Computed values

Q: What does HSE06-D3(BJ)//r²SCAN+rVV10 with a ωB97M-V cluster correction give for the reaction O-H* + O-Mg(EtCp)* → (O)2Mg* + EtCpH (later ligand exchange; following O-H* + Mg(EtCp)2 → O-Mg(EtCp)* + EtCpH; the grafted Mg is bonded to one O and one OH of the surface) on amorphous SiO2 with a surface OH density of 4.1 nm⁻² (computational cell spanning 1.45 nm^2) (remark: r2SCAN+rVV10 missed its lab check on barriers; one patch of a glass that a learned potential made)?
A: The Ea as the largest rise from a minimum to a saddle point is 0.82 eV, the Ea,rev (from adsorbed products) is 0.74 eV and the overall activation energy (maximum energy increase from any state to any later state, including desorption) is 2.14 eV.

Q: What does hybrid DFT (HSE06) give for a Sc–Y defect pair (ScAl–YAl) in wurtzite AlN [P6_3mc] (charge -1, spin 1/2, about C1 symmetry, nucleus: N with 4 Al at 1.87 to 1.93 Å, 3.62 Å from the atom with the most spin) (remark: the sign means little, as η is near 1)?
A: The ¹⁴N quadrupole coupling constant e²qQ/h is 0.13 MHz and the η_EFG is 0.93.

Task: estimate the PBEsol on r²SCAN geometries result for a Ge dopant on a Zr site (GeZr) in hexagonal zirconium boride (ZrB2) [P6/mmm] (rich limits from the elemental reference phases or the onset of spontaneous vacancy formation, neglecting secondary compound phases) (remark: not checked against measurements; may not be converged with the cell's size).
Answer: defect formation energy of dissolved Ge, Zr-rich chemical potentials, bulk Ge reference 6.19 eV and defect formation energy of dissolved Ge, B-rich chemical potentials, bulk Ge reference 2.94 eV

Task: estimate the DFT (LDA) result for planar-constrained hexagonal h-ZnO with 8.33% of the cations replaced by Ca (in-plane cell vectors of the wurtzite phase's (0001) plane scaled by +2% biaxial strain, one special quasi-random Zn44Ca4O48 cell) (remark: not checked against measurements).
Answer: energy above the wurtzite film 142.4 meV per formula unit

Task: estimate the harmonic transition-state theory on optB88-vdW//rev-vdW-DF2 result for the formation of HF* and Al* from AlF* and H* on Rh(100) (remark: the same calculation in rev-vdW-DF2 missed its lab check on barriers; no saddle was found on the path).
Answer: base-10 logarithm of the per-site forward rate constant in s⁻¹ at 200 °C and unit coverages -9.0, base-10 logarithm of the per-site forward rate constant in s⁻¹ at 300 °C and unit coverages -4.8 and base-10 logarithm of the per-site forward rate constant in s⁻¹ at 400 °C and unit coverages -1.8

Q: What does r²SCAN+rVV10//rev-vdW-DF2 give for the reaction Al(CH3)(Cp)* → Al(Cp)* + CH3* on Al/Ru-terminated RuAl(110) (remark: the same calculation in rev-vdW-DF2 missed its lab check; an adsorbate's ring lies on the surface, and has nearly left its metal; the slab's lower magnetic state isn't used)?
A: The reaction barrier measured from the adsorbed reactant is 0.54 eV.

Q: What does r²SCAN ΔSCF on r²SCAN+rVV10 geometries give for a surface Hf atom (bonded to 3 O and 4 F, and to Cl of the adsorbate; 2.1 Å below the adsorbate-free surface's top heavy atom) beside intact adsorbed AlMe2Cl on fluorinated monoclinic HfO2(-111), with 18.3 F per nm² (coverage 0.76 per nm²) (remark: its lab check passed, but had no case like this; the surface is metastable, as it has a lower form; a bond of the surface opens; less sure, as electrons probably drifted into a level that the hole pulls down; less sure for a transition metal in a compound)?
A: The hafnium 4f7/2 core-electron binding energy shift (ΔCEBE) from the same level in the substrate is 0.97 eV and the final-state component of the Hf 4f7/2 CLS (referenced to the substrate line) is 0.11 eV.

Task: estimate the hybrid DFT (HSE06) result for migration of the Ca_{La}–V_{La} pair in hexagonal La2O3 [P-3m1] (path: the lowest for long-range travel within one plane, charge -4) (remark: the pair may not be bound; not checked against measurements).
Answer: diffusion energy barrier 1.69 eV

Q: What does RPBE on rescaled r²SCAN geometries give for Cl at an interstitial site (Cl_{i}) in trigonal niobium nitride (Nb2N) [P-31m] (another low-energy site, Cl takes the site of one N and kicks it out, Cl with 6 Nb neighbors and 0.04 Å from the nearest ideal N site, host N off-lattice) (remark: not checked against measurements; the lowest interstitial has a host atom off its site, which may take a high barrier to reach)?
A: The energy relative to the most stable r2SCAN site (Cl with 6 Nb and 1 N neighbors, host N displaced off the lattice sites) excluding zero-point energy is -0.01 eV.

Q: What does hybrid DFT (HSE06) give for a Sc–H defect pair (Sc_{Si}–H_{i}) in 4H-SiC (charge-state-specific ground-state geometry) (remark: not checked against measurements)?
A: The lowest of the three principal elastic dipole components, charge -2, Fermi level pinned to the VBM (positive = lattice dilation) is 16.7 eV, the elastic dipole P_mid (intermediate eigenvalue, positive for outward expansion of the crystal), charge -2, EF = VBM is 17.3 eV and the maximum eigenvalue of the elastic dipole tensor Pij for q = -2 and EF = E_VBM (positive = expansive) is 20.6 eV.

Q: What does optB88-vdW//rev-vdW-DF2 give for the reaction Co(iPr-amd)2* → Co(CH3CH(CH2)NC(CH3)NCH(CH3)CH3)(iPr-amd)* + H* on Co/Si-terminated CoSi(100) precovered with 10.2 H per nm² (1.56 nm² cell, iPr-amd: N,N'-diisopropylacetamidinate) (remark: the same calculation in rev-vdW-DF2 missed its lab check on clean surfaces' barriers; the clean surface was searched harder than the layer)?
A: The transition-state energy relative to that on the clean surface, both referenced to the gas phase is 2.35 eV.

Q: What does DFT (LDA) give for a 6-layer stack of BN in Ab Bc Ab Ca Bc Ca stacking (stacking written from the bottom layer up, anion sites capitalized) (remark: not checked against measurements)?
A: The lattice constant (fixed at the monolayer value) is 2.489 Å, the potential step ΔV (upper minus lower vacuum) is -143.7 mV and the perpendicular 2D polarization P⊥ (positive from bottom to top) is -1.272 pC/m.

Task: estimate the TASK result for carbon on the oxygen site near the interface of a-HfO2 on a-InGa3Zn2O8 (1.9 Å into the a-InGa3Zn2O8 from interface 1) (remark: one site in one model; a metastable level in HSE06; the glass itself may hold the carrier; includes a wider rearrangement of the stack; the same calculation in HSE06 missed its lab check).
Answer: Et − Ev (+3/+2), a-InGa3Zn2O8 1.88 eV and Et − Ev (-1/-2), a-InGa3Zn2O8 2.07 eV

Q: What does ωB97M-V/C-PCM//B3LYP-D4 give for the conversion of Si(OH)2(NH2)(OSiH3) and H2O2 to Si(OH)2(NH2)(OOH) and SiH3(OH) in an aqueous medium (solutes in molecular (undissociated) form, 1 M in pure water, implicit solvation only) (remark: checked against only a few measurements)?
A: The free energy of reaction ΔGr (T = 25 °C) is 26.2 kJ/mol.

Q: What does r²SCAN+rVV10 give for Sn-doped polar orthorhombic Hf0.5Zr0.5O2 (Pca2₁) with Sn on 6.25% of cation sites (biaxially strained (+2%) (001) film, single Hf15Zr15Sn2O64 SQS, coherent polarization reversal through the tetragonal structure) (remark: the tetragonal structure is no minimum here, so the path may pass by others)?
A: The mean anion displacement relative to the cations is 0.494 Å and the effective charge per anion over the polarisation reversal path is -1.86 e.

Q: What does r²SCAN molecular dynamics give for the recoil ejection of SiBr from the surface of HBr/Si(100) at a coverage of 1.7 HBr per nm² (starting from the clean p(2×2) buckled-dimer surface) (18.89 eV of recoil energy imparted along the outward normal to the entire SiBr moiety, attached via 3 Si–Si bonds with its Si lying 2.08 Å beneath the topmost atom, 1.18 nm² simulation cell, 0 K, single run)?
A: The largest displacement of any substrate atom when the SiBr fragment breaks free of the surface is 1.25 Å.

Q: What does hybrid DFT (HSE06) give for a Fe dopant on a Ga site (FeGa) in cubic gallium aluminum phosphide (Ga3AlP4) [P-43m] (alloy with ordered site occupancies) (remark: this method missed its lab check)?
A: The most positive thermodynamically stable charge state is 0.00 e and the lower end of the stable charge-state range is -1 e.

Q: What does r²SCAN+rVV10 with HSE06 band edges give for Mg at an interstitial site (Mg_{i}) in triclinic Ge4Se3S [P-1] (ordered alloy, under the most favorable growth conditions for the defect, Δμ_Mg = -2.93 eV relative to the elemental phase) (remark: a lower state may be missing; the guest may have taken a host atom's site; not checked against measurements)?
A: The ΔEf(q = 0) with the Fermi energy at the VBM is 3.04 eV.

Q: What does r²SCAN+rVV10 give for SiMe3(NHSiMe3) adsorbed on bare β-Si3N4(0001) (coverage 0.67 per nm², reacted: split into Si2C5H16N (on N and Si) and CH3 (on Si), 1 Si-C bond opened) (remark: not checked against measurements; the surface is metastable, as it has a lower form; other products may be lower)?
A: The energy change on reactive adsorption of the gas-phase molecule (negative if exothermic) is -5.46 eV.

Q: What does transition-state theory on r²SCAN+rVV10 give for the ligand transfer F* + AlCl2(CH3) → Cl* + AlFCl(CH3), which hands Cl to a top Al atom (originally bonded to 2 O and 2 F) on fluorinated α-Al2O3 (0001) surface with an F coverage of 10.2 nm⁻² (in-plane supercell area: 1.37 nm2) (remark: this method missed its lab check on barriers; a higher saddle may lie on the way; a lower path may exist; the products lie above the transition state; the starting site has a lower form)?
A: The common logarithm of the elementary-step rate constant in s⁻¹ at 150 °C, referenced to the adsorbed state is 4.9, the common logarithm of the elementary-step rate constant in s⁻¹ at 250 °C, referenced to the adsorbed state is 6.4 and the common logarithm of the elementary-step rate constant in s⁻¹ at 350 °C, referenced to the adsorbed state is 7.4.

Q: What does r²SCAN-D4//ωB97X-D3(BJ) give for the gas-phase dissociative ionization e⁻ + BH2(NiPr2) → BH(NiPr2) + H⁺ + 2 e⁻ (remark: not checked against measurements)?
A: The thermodynamic threshold energy at 0 K is 17.87 eV.

Task: estimate the B2GP-PLYP-D3(BJ)//ωB97X-D3(BJ) result for the gas-phase dissociative ionization e⁻ + Mo(CO)5(NMe3) → Mo(CO)4(NMe3) + CO⁺ + 2 e⁻ (remark: not checked against measurements).
Answer: thermodynamic threshold energy at 0 K 15.58 eV

Task: estimate the hybrid DFT (HSE06) result for interstitial N in Zn2SnO4 [P4122] (remark: a lower state may be missing; a further charge may be stable; this method missed its lab check).
Answer: most positive thermodynamically stable charge state 3 e and lower end of the stable charge-state range 0.00 e

Task: estimate the transition-state theory on RPBE with r²SCAN+rVV10's prefactor result for Sn_1 on Cu(100) (remark: the same calculation in r2SCAN+rVV10 missed its lab check on barriers; the prefactor is assumed, and may be tenfold off).
Answer: adatom-surface atom exchange rate per path at 25 °C 2.9 s⁻¹, adatom-surface atom exchange rate per path at 100 °C 720 s⁻¹, adatom-surface atom exchange rate per path at 250 °C 380000 s⁻¹ and adatom-surface atom exchange rate per path at 400 °C 1.3e+07 s⁻¹